Formula, Space group, Theory, Result
TaTiNiO6, "P42nm, tetragonal", r²SCAN+U, energy above the hull (EAH) 75 meV atom⁻¹; mass density 6.67 g cm⁻³; formation enthalpy with spin-orbit coupling -2.561 eV/atom
KNaNbOF5, P4/nmm, DFT-r2SCAN, average Bader volume of K 18.3 Å^3; average Bader volume of Na 8.2 Å^3; average Bader volume of Nb 9.2 Å^3; average Bader volume of O 21.1 Å^3; average Bader volume of F 15.7 Å^3
Al2Au2Y, "P4/nmm, tetragonal", DFT-r2SCAN, atomic volume 19.5 Å³/atom
ZnGa4Al2, P21/m, DFT-r2SCAN, interband ε2 at 0.5 eV 248; interband ε2 at 0.75 eV 165; interband ε2 at 1 eV 109; interband ε2 at 1.25 eV 77; interband ε2 at 1.5 eV 59; interband ε2 at 2 eV 29